Q: What does RPA@PBEsol//r2SCAN+rVV10 give for NH₂ on θ-TaN(0001) carrying a complete NH overlayer in the lattice sites of the next N layer (not dissociated, surface concentration 1.12E14 cm-2) (remark: not checked against measurements; an idealized termination; at best metastable, as a reacted form is lower in r2SCAN+rVV10; a bond of the surface opens)?
A: The adsorption energy (negative if bound) is -0.90 eV.

Task: estimate the rev-vdW-DF2//r2SCAN+rVV10 result for SiCl4 adsorbed on chlorinated rutile TiO2(110), with 2.6 terminal Cl and 2.6 bridging Cl per nm² (coverage 0.87 per nm², intact) (remark: not checked against measurements; depends on the slab's thickness).
Answer: adsorption energy (negative if bound) -0.46 eV

Task: estimate the rev-vdW-DF2//r2SCAN+rVV10 result for Si(OEt)4 adsorbed on hydroxylated bixbyite Y2O3(111), with 3.1 bridging OH per nm² (not dissociated, surface concentration 0.52E14 cm-2) (remark: not checked against measurements).
Answer: adsorption energy (negative if bound) -2.22 eV

Task: estimate the RPBE-D3//r2SCAN+rVV10 result for HF on Si(100)-(2×1) where every dimer carries one NH₂ on one atom and one H on the other, the NH₂ always on the same side of the row (not dissociated, surface concentration 0.85E14 cm-2) (remark: not checked against measurements).
Answer: adsorption energy (negative if bound) -0.70 eV

Q: What does rev-vdW-DF2 give for (CH₃)₃CNH₂ adsorbed on the Mo (111) facet (remark: this method missed its lab check)?
A: The adsorption energy E_ads (negative = bound) is -1.38 eV and the formation energy E_f with respect to gaseous CH₄, NH₃ and H₂ is 1.22 eV.

Task: estimate the rev-vdW-DF2 result for HCl adsorbed on the (100) facet of RuAl with Al as the terminating layer (remark: this method missed its lab check).
Answer: adsorption energy E_ads (negative = bound) -0.30 eV

Q: What does r2SCAN+rVV10//rev-vdW-DF2 give for CO on Ni/Si-terminated NiSi(111) with 5.2 preadsorbed Si atoms per nm² (cell cross-section 1.16 nm^2) (remark: the same calculation in rev-vdW-DF2 missed its lab check on clean surfaces)?
A: The adsorption energy E_ads (negative = bound) is -1.06 eV and the adsorption energy difference from the bare surface (positive if weaker) is 0.02 eV.

Task: estimate the RPBE-D3//r2SCAN+rVV10 result for NH₃ adsorbed on a bare MgO(100) slab (not dissociated, surface concentration 0.71E14 cm-2).
Answer: adsorption energy (negative if bound) -0.62 eV